DFT (PBEsol) predicts that SnPbSi2O8 (space group #10) has a directionally averaged hole effective mass (harmonic mean) of 1.481 mₑ, a VRH shear modulus G of 105.1 GPa, a VRH-averaged elastic modulus E of 272.1 GPa, a VRH Poisson's ratio of 0.294, an isotropic aggregate VP of 7.279 km/s and a speed of sound (shear waves, polycrystal) of 3.930 km/s. r2SCAN meta-GGA predicts that ordered Cs0.75Rb1.25Te (space group #6) has a directionally averaged hole effective mass (harmonic mean) of 1.606 mₑ, a highest Γ-point phonon frequency of the simulation cell of 95.25 1/cm and a ΔH_mix relative to Cs2Te (Pnma) and Rb2Te (Pnma) of 12.50 meV/atom. r²SCAN-L gives MgCd2HgTe4 (space group #156) a directionally averaged hole effective mass (harmonic mean) of 0.202 mₑ. SOGGA predicts that Fr2Li3Br5 (space group C2/m) has a directionally averaged hole effective mass (harmonic mean) of 1.113 mₑ. AK13 predicts that In5ScN6 (space group #157) has a directionally averaged hole effective mass (harmonic mean) of 0.588 mₑ. EV93 predicts that MgCd2SbClI2 (space group #6) has a directionally averaged hole effective mass (harmonic mean) of 0.352 mₑ. DFT (PBEsol) predicts that Sr2Ca2Sb2S (space group #139) has a directionally averaged hole effective mass (harmonic mean) of 0.331 mₑ, a VRH shear modulus G of 26.58 GPa, a VRH-averaged elastic modulus E of 65.48 GPa, a C11 of 98.83 GPa and a C12 of 8.90 GPa. r2SCAN meta-GGA predicts that Al4Ga4P3As4Sb (space group #6) has a directionally averaged hole effective mass (harmonic mean) of 0.259 mₑ, a highest Γ-point phonon frequency of the simulation cell of 437.9 1/cm and a ΔH_mix relative to Ga8P3As4Sb (Pm) and Al8P3As4Sb (Pm) of 3.935 meV/atom.